First-principles data

a-Si3N4 with 4.3 NH2/nm² and 4.3 NH/nm², reaction C2H2N3* + H2O → triazole + OH* at a full inhibitor layer of 1,2,4-triazole (bound by triazole + NH2* → C2H2N3* + NH3; 3.4 per nm²), 1.16 nm² cell by optB88-vdW//r²SCAN+rVV10 (remark: r2SCAN+rVV10 missed its lab check on layers' densities and losses; a higher saddle may lie on the way; a lower path may exist; its edge-sharing tetrahedra may be unusually reactive; one patch of a glass that a learned potential made; the slab has a lower form) -> reaction barrier from the adsorbed state 2.30 eV, energy of the transition state with respect to the separated reactants 1.55 eV